Calculations on an O atom (bonded to 1 In and 2 Ga at 1.84 to 2.12 Å) in amorphous InGaZnO4 (a-InGaZnO4) (sample 3, generated by quenching, no defect introduced) with r2SCAN with semicore states (remark: such values missed their lab check; a learned potential made the glass) yield a ¹⁷O quadrupolar coupling constant C_Q of 5.45 MHz.